DFT results

compound  symmetry  system  method  remark  cut-off frequency below which phonon modes account for 50% of the lattice heat conduction [THz]  mean free path below which phonons carry 50% of the heat [nm]
alpha-gallium sesquioxide  -  N on the O site (N_O), BTE-RTA, T = 300 K, n_def = 1 × 10^20 cm^-3, charge q = +5, N relaxed into a vacancy–N_i-like complex, phonon–electron scattering omitted  r²SCAN + T-matrix and Boltzmann transport  this method missed its lab check on dopants that give free carriers; the defect's scattering is probably a little low  1.9  59
zinc-blende InAs  F-43m  interstitial Al, charge +3, no free-carrier scattering, 1e20 defects/cm³, 300 K, relaxation-time approximation  PBEsol (partly with r²SCAN force constants) + T-matrix and Boltzmann transport  the same calculation in r2SCAN missed its lab check on dopants that give free carriers; the defect's scattering is probably a little low; the host's gap nearly or wholly closes in this functional  0.77  480
4H-carborundum  P63mc, No. 186  Al on the C site (Al_C), 4H, Al displaced from the h C lattice site like an interstitial adjacent to a vacancy, +3 charge state, 2 unpaired electrons, no free-carrier scattering, defect density 1×10²⁰ /cm³, 300 K, relaxation time approximation  r²SCAN + T-matrix and Boltzmann transport  this method missed its lab check on dopants that give free carriers; the defect's scattering is probably a little low; leaves out scattering by the defect's spin or reorientation  2.4  1800